crystal  symmetry  functional  formation energy [eV per atom]  expt.
Pb3Sb2Te2S4  R-3m, No. 166  r2SCAN+rVV10  -0.45  -
CaLa4N4  I4/m, No. 87  PBEsol  -1.20  -
Cd2ZnTe3  Cc, No. 9  r2SCAN+rVV10  -0.52  -
Lu17Al6TcO36  P1  PBE0  -3.43  -
TiZn2Ge  P4/mmm, No. 123  PBEsol  -0.34  -
Co2PdNb4Se12  C2/m, No. 12  r2SCAN+rVV10  -0.79  -
WS2  R3m, No. 160  HSE06+D3  -0.91  WS2 (C7, P63/mmc): formation enthalpy -259.4 kJ/mol (298.15 K)
AgIn3As2Te2  C2  r2SCAN+rVV10  -0.30  -